First-principles data

Compound	System	Theory	(+/−) defect level above the top of the valence band [eV]	(+/−) defect level below the bottom of the conduction band [eV]
γ-Ca2SiO4	hydrogen in an interstitial position (H_i)	HSE	3.86	2.09